Computed values

Compound; Method; Energy of the lowest X or L valley above the Γ valley [eV]
−1%-strained GaIn3As3P; HSE with spin-orbit coupling, exact exchange interpolated by composition; 0.483